DFT results

1. La<sub>3</sub>Pd [Pnma], (100) slab, film thickness 10.8 Å: HISS near-Fermi-level density of states (DOS, window half-width ≈ 0.2 eV) 1.008 states/eV per atom
2. monoclinic Al₃GaInAs₅ [Cm, monoclinic], (010) slab, 8.1 Å thin film: r2SCAN CBM depth below vacuum 3.99 eV
3. YScCS [R3m], (11-20) surface, 5.3 Å film: r2SCAN ionization potential (IP) 3.29 eV
4. YSi<sub>3</sub> [I4/mmm], vanadium incorporated on the Y sublattice (site 2 of 2), substituted fraction x = 1/8: PBEsol near-Fermi-level density of states (DOS, window half-width ≈ 0.4 eV) 0.432 states/eV per atom, near-E<sub>F</sub> spin polarization 4.08 %, largest local magnetic moment (spin contribution) 1.449 Bohr magnetons
5. Be<sub>6</sub>Cd<sub>2</sub>Zn<sub>4</sub>Te<sub>11</sub>Br [P3m1], dopants on mutually distant sites: r2SCAN0 (remark: doubtful) calculated width of the largest electronic gap close to E<sub>F</sub> 2.312 eV
6. Sn4TeS7, neutral Sn vacancy (next to 6 S) in a sheet, 36-atom cell: r2SCAN geometric thickness (center to center of the outermost atoms) 4.031 Å, mean outward relaxation of the nearest neighbours around the defect -0.249 Å, maximum displacement of a host atom from its unrelaxed position 0.842 Å
7. Ti<sub>3</sub>Ga<sub>2</sub>O [P4<sub>1</sub>32]: r2SCAN near-Fermi-level density of states (DOS, window half-width ≈ 0.4 eV) 0.418 states/eV per atom
8. tungsten tetraboride [P6<sub>3</sub>/mmc]: TPSS near-Fermi-level density of states (DOS, window half-width ≈ 0.4 eV) 0.105 states/eV per atom